First-principles data

C₂HfNb (P4/mmm)
functional: DFT (PBEsol)
wavenumber of the lowest-lying optical phonon at the Brillouin zone centre (negative if imaginary): 192.4 1/cm

C₅Si₄Sn (Imm2), -1% biaxial strain in the (001) plane
functional: DFT (PBEsol)
wavenumber of the lowest-lying optical phonon at the Brillouin zone centre (negative if imaginary): 147.0 1/cm

rutile GeO2 (P42/mnm), +2.4% biaxial strain in the (001) plane, other dimensions held
functional: rigid-ion Morse (force field)
wavenumber of the lowest-lying optical phonon at the Brillouin zone centre (negative if imaginary): 210.6 1/cm

Ca3Au8 (Im-3m)
functional: MACE-MPA-0 (machine-learned potential)
wavenumber of the lowest-lying optical phonon at the Brillouin zone centre (negative if imaginary): -40.62 1/cm

Ir₂TiZn (Fm3̄m), -0.8% biaxial strain in the (111) plane
functional: DFT (PBE)
wavenumber of the lowest-lying optical phonon at the Brillouin zone centre (negative if imaginary): 161.3 1/cm

L12 AlFe₃
functional: PET-OMat-S (machine-learned potential)
wavenumber of the lowest-lying optical phonon at the Brillouin zone centre (negative if imaginary): 221.2 1/cm

akimotoite (MgO₃Si) (R3̄)
functional: r2SCAN+rVV10
wavenumber of the lowest-lying optical phonon at the Brillouin zone centre (negative if imaginary): 293.5 1/cm

Al₄LuO₈Sc (C2/m)
functional: PET-OMat-S (machine-learned potential)
wavenumber of the lowest-lying optical phonon at the Brillouin zone centre (negative if imaginary): -206.2 1/cm

corundum-type In₂O₃ (R3̄c), -2.4% biaxial strain in the (0001) plane
functional: DFT (PBEsol)
wavenumber of the lowest-lying optical phonon at the Brillouin zone centre (negative if imaginary): 123.4 1/cm

GaNi₃SbZn₃ (Amm2)
functional: SevenNet-l3i5 (machine-learned potential)
wavenumber of the lowest-lying optical phonon at the Brillouin zone centre (negative if imaginary): 41.88 1/cm

TiTaAl2 (Pmmm)
functional: DFT (PBEsol)
wavenumber of the lowest-lying optical phonon at the Brillouin zone centre (negative if imaginary): 89.45 1/cm

CsGeI₆Rb (F4̄3m)
functional: MACE-MPA-0 (machine-learned potential)
wavenumber of the lowest-lying optical phonon at the Brillouin zone centre (negative if imaginary): 10.67 1/cm

cubic O₃SrZr
functional: rev-vdW-DF2
wavenumber of the lowest-lying optical phonon at the Brillouin zone centre (negative if imaginary): -61.77 1/cm

cubic perovskite BaMoO₃ (Pm3̄m), +1% biaxial strain in the (110) plane
functional: MACE-MPA-0 (machine-learned potential)
wavenumber of the lowest-lying optical phonon at the Brillouin zone centre (negative if imaginary): 96.92 1/cm

cubic ZrO2 (Fm-3m), at 6 GPa
functional: DFT (r2SCAN)
wavenumber of the lowest-lying optical phonon at the Brillouin zone centre (negative if imaginary): 269.2 1/cm

gamma-AlTi
functional: DFT (PBE)
wavenumber of the lowest-lying optical phonon at the Brillouin zone centre (negative if imaginary): 262.9 1/cm

MoTe₂, ultrathin sheet, -2.4% biaxial strain in its plane
functional: DFT (PBE)
wavenumber of the lowest-lying optical phonon at the Brillouin zone centre (negative if imaginary): 115.1 1/cm

Ga2AlAs3 (Imm2), +1.6% biaxial strain in the (001) plane
functional: PET-OMat-S (machine-learned potential)
wavenumber of the lowest-lying optical phonon at the Brillouin zone centre (negative if imaginary): 77.49 1/cm

PbCd2SSe2 (P-3m1), +1.2% biaxial strain in the (0001) plane
functional: PET-MAD-S 1.6 (machine-learned potential)
wavenumber of the lowest-lying optical phonon at the Brillouin zone centre (negative if imaginary): 49.14 1/cm

ThCu2 (P6/mmm)
functional: DFT (PBEsol)
wavenumber of the lowest-lying optical phonon at the Brillouin zone centre (negative if imaginary): 127.8 1/cm

AsGa₄P₂Sb (Cm)
functional: DFT (PBEsol)
wavenumber of the lowest-lying optical phonon at the Brillouin zone centre (negative if imaginary): 49.89 1/cm

CInTi₂ MAX phase, at 9 GPa
functional: DFT (PBEsol)
wavenumber of the lowest-lying optical phonon at the Brillouin zone centre (negative if imaginary): 75.16 1/cm

COPbSn (P3m1)
functional: rev-vdW-DF2
wavenumber of the lowest-lying optical phonon at the Brillouin zone centre (negative if imaginary): 45.83 1/cm

CdHgPb₃Se₅ (Imm2)
functional: PET-MAD-S 1.6 (machine-learned potential)
wavenumber of the lowest-lying optical phonon at the Brillouin zone centre (negative if imaginary): -37.78 1/cm